DFT-LDA gives LiPdAl₂ in Fm3̄m a D(E) averaged from about 0.2 eV below to about 0.2 eV above EF of 0.224 states/eV per atom and a ⟨vF⟩ of 10.62 10⁵ m/s. r²SCAN+SOC gives BaAs₃ in C2/m ((001) biaxial strain, ε = -0.8%) a D(E) averaged from about 0.2 eV below to about 0.2 eV above EF of 0.062 states/eV per atom. PBEsol+D3(BJ) gives CaIn₃Al in I4mm (under an applied pressure of 2 GPa) a D(E) averaged from about 0.2 eV below to about 0.2 eV above EF of 0.269 states/eV per atom. DFT-LDA gives HfV₂C in Cmmm a D(E) averaged from about 0.2 eV below to about 0.2 eV above EF of 0.774 states/eV per atom and a ⟨vF⟩ of 2.670 10⁵ m/s. r2SCAN meta-GGA predicts that L12 Ni₃Ge (remark: doubtful) has a D(E) averaged from about 0.2 eV below to about 0.2 eV above EF of 0.582 states/eV per atom and a ⟨vF⟩ of 1.517 10⁵ m/s. DFT-LDA predicts that Mg₂NiZn in Fm3̄m has a D(E) averaged from about 0.2 eV below to about 0.2 eV above EF of 0.365 states/eV per atom and a ⟨vF⟩ of 8.832 10⁵ m/s. HSE06 hybrid DFT gives MgSc₂Ga in P4/mmm a D(E) averaged from about 0.2 eV below to about 0.2 eV above EF of 0.587 states/eV per atom, a ⟨vF⟩ of 3.704 10⁵ m/s, a polycrystalline shear modulus in the Voigt-Reuss-Hill approximation of 40.96 GPa, an E_Hill of 102.0 GPa, an elastic tensor component C11 of 125.3 GPa and an elastic tensor component C12 of 15.89 GPa. HSE06 hybrid DFT gives Cu₃Sn in P6₃/mmc ((0001) in-plane biaxial strain of +2%, no out-of-plane cell relaxation) a D(E) averaged from about 0.2 eV below to about 0.2 eV above EF of 0.212 states/eV per atom, a strain-induced change in total energy of 8.197 meV per atom and an avg. in-plane stress (+ = tension) of 4.308 GPa. Experimentally, unstrained TiN (Fm-3m) has a plasma energy of 7 eV. DFT (PBEsol) predicts that TiN ((111) biaxial strain, ε = -2.4%) has a D(E) averaged from about 0.2 eV below to about 0.2 eV above EF of 0.385 states/eV per atom, a ⟨vF⟩ of 7.473 10⁵ m/s, a Drude ħω_p (rms average over x, y and z) of 8.111 eV, an in-plane Drude plasma frequency of 8.215 eV, a Drude ħω_p (c-axis component) of 7.898 eV and a (ρλ)_avg over directions of 5.838 10⁻¹⁶ Ω m². BEEF-vdW gives HfMoSi in P6̄2m a D(E) averaged from about 0.2 eV below to about 0.2 eV above EF of 1.078 states/eV per atom. DFT (PBEsol) gives Ba₂Nb₂Se₂OF₂ in I4/mmm (remark: doubtful) a D(E) averaged from about 0.2 eV below to about 0.2 eV above EF of 0.472 states/eV per atom. HSE06 hybrid DFT gives ZrNi2 in Fd-3m a D(E) averaged from about 0.2 eV below to about 0.2 eV above EF of 0.530 states/eV per atom. DFT-LDA gives Ti₂Pd₃ in C2/m a D(E) averaged from about 0.2 eV below to about 0.2 eV above EF of 1.065 states/eV per atom. DFT (PBEsol) gives W2Nb in Cmmm (on the lattice of W2Re) a D(E) averaged from about 0.2 eV below to about 0.2 eV above EF of 0.427 states/eV per atom. MS2 predicts that CuSnBi in P6₃mc has a D(E) averaged from about 0.2 eV below to about 0.2 eV above EF of 0.401 states/eV per atom. r²SCAN+rVV10 gives Rh₂Ni₃ in Immm a D(E) averaged from about 0.2 eV below to about 0.2 eV above EF of 0.964 states/eV per atom, a spin polarization ratio near the Fermi energy of -62.37 % and a maximum local spin moment of 0.953 μB.